Simulation summary

When Sr4Sn2PO7 [Cm] (pair in the middle configuration) is calculated with PBEsol (remark: doubtful: it relaxed to a cell whose proportions differ from the given one's by over 8%), the E_int of the pair (< 0 for attraction) is -3.559 eV.
We ran SevenNet-0 (machine-learned potential) on Ca4Bi3SbO14 [C2/m] and found that its B_0 is 111 GPa.
When Ga-site Cu in Sc3NiGa2Al3 [P31m] (substituted fraction x = 1/6) is calculated with r2SCAN, the a-axis lattice constant is 6.616 Å, the c lattice constant is 4.010 Å, the doped-site bond distance d_avg, averaged over the 9 nearest neighbours is 2.715 Å and the change in average atomic volume is -0.646 %.
When Cs-site Ra in Cs2KMoF6 [Fm-3m] (substituted fraction x = 1/6) is calculated with BEEF-vdW (remark: doubtful: it includes the strain energy of another functional's geometry), the ΔE_sub is 0.86 eV.
We ran PBEsol+DMFT on the Rb3NiO2(1 0 0) surface [P42/mnm] (6.2 Å thick film) and found that its largest paramagnetic-state d-shell local moment at long times is 1.042 μB and its maximum equal-time d-shell moment is 1.204 μB.
We ran r2SCAN+D3(BJ) on B-site C (site 2 of 2) in boron disulfide (BS2) [P21/c] (substituted fraction x = 1/8) and found that its a-axis lattice constant is 6.841 Å, its b-axis length is 10.45 Å, its c lattice constant is 7.707 Å, its doped-site bond distance d_avg, averaged over the 3 nearest neighbours is 1.706 Å and its change in average atomic volume is -0.921 %.
When a neutral P vacancy in Ta4CoP [I422] (24-atom cell) is calculated with r2SCAN, the average nearest-neighbor outward relaxation at the defect site is -0.039 Å and the maximum change in position of a host atom is 0.070 Å.
When the MgY5Sc4(1 1 0) surface [P4/mmm] (4.9 Å thick film) is calculated with PBEsol, the average nearest-neighbor distance is 3.105 Å, the slab thickness between the outermost nuclei is 2.500 Å and the smallest interatomic separation is 3.044 Å.